Computed values

According to r2SCAN meta-GGA, the Ia-3 phase of In2O3 with hafnium incorporated at 3.12% of its indium sites (9.5×10²⁰ dopants per cm³) (neutral dopants periodically arranged on sites of symmetry 2 with 6-fold oxygen coordination, undoped lattice constants from r2SCAN, SOC omitted) (remark: the same calculation in HSE06 missed its lab check; another form is close in energy, and other methods may prefer it) has a Burstein–Moss shift ΔEBM (undoped host, rigid bands, same electron concentration) of 1.221 eV, an optical mass m_opt of the unperturbed host bands filled to the same electron concentration of 0.389 m_0 and an unscreened plasmon energy of the undoped host at matched electron density in the rigid-band approximation (RBA) of 1.84 eV.

According to r2SCAN meta-GGA, Ni on Mo's site next to a vacancy of Mo in Mo (space group Im-3m) (in the lowest form on its migration path) (remark: the same calculation in PBEsol missed its lab check) has a relaxation volume of -9.8 Å^3.